DFT results

At the PET-OMat-S (machine-learned potential) level, TaW2Mo2 (C2/m) (+1.6% biaxial strain in the (001) plane, other dimensions held) shows a strain-induced change in total energy of 14.40 meV per atom and an average of the two in-plane principal stresses (tension taken as positive) of 8.516 GPa.

At the MACE-MPA-0 (machine-learned potential) level, VMoN2 (P-6m2) (+1.5% uniaxial strain along [11-20], other dimensions held) shows a strain-induced change in total energy of 3.331 meV per atom and a tension-positive uniaxial stress of 7.475 GPa.

At the GFN1-xTB (tight binding) level, Si2Sn (Imma, #74) (shear strain of +3% between the [100] and [001] directions) shows a strain-induced change in total energy of 2.930 meV per atom and a shear stress τ of 1.247 GPa.

According to MACE-MPA-0 (machine-learned potential), CGe2Si2Sn (Imm2, #44) (biaxial ε_∥ = +2.4%, (100) plane) has a strain-induced change in total energy of 8.970 meV per atom and an average of the two in-plane principal stresses (tension taken as positive) of 2.989 GPa.

At the MACE-MPA-0 (machine-learned potential) level, C3Si2Ta (P3m1, #156) (biaxial ε_∥ = -0.5%, (11-20) plane) shows a strain-induced change in total energy of 0.659 meV per atom and an average of the two in-plane principal stresses (tension taken as positive) of -1.766 GPa.

According to GGA-PBEsol, HfO8Zr3 (P-4m2, #115) (biaxial ε_∥ = +1.5%, (001) plane) has a strain-induced change in total energy of 8.295 meV per atom and an average of the two in-plane principal stresses (tension taken as positive) of 8.283 GPa.

According to optB88-vdW, Cl8ScTa (P2, #3) (under biaxial strain of +2% in the (001) plane, other dimensions fixed) has a strain-induced change in total energy of 2.777 meV per atom and an average of the two in-plane principal stresses (tension taken as positive) of 0.787 GPa.

At the GGA-PBEsol level, InN5Sc4 (C2/m, #12) (+2% strain applied along the [100] axis) shows a strain-induced change in total energy of 5.006 meV per atom and a tension-positive uniaxial stress of 7.190 GPa.